DFT results

According to DD-r²SCANH with spin-orbit coupling, Sn3Se2S (Pnma) has an offset of the lowest direct gap above the band gap computed with DD-r²SCANH of 0.21 eV.
According to PBEsol, Pt2In3Pb (Pn-3m) has a modulus of elasticity in shear of 28 GPa and a modulus of elasticity in tension of 75 GPa.
At the r²SCAN level, Li5Ta6Se12 (P-31m) shows a net spin moment of 0.00 μ_B/atom.
According to r²SCAN+rVV10, the (100) surface of ZnInSbTe (Pmn21) has a specific surface energy of 0.49 J/m2.